Calculated properties

Ba4CuAuSb2 (P4/mmm) (on the lattice of Ba4CuAuAs2) was studied in r2SCAN meta-GGA, where its calculated smallest direct gap equals 0.827 eV.
Within PET-OMat-S (machine-learned potential), NiCo2Sn2 (Pmma) is found to have a V/N of 15.2 Å³/atom.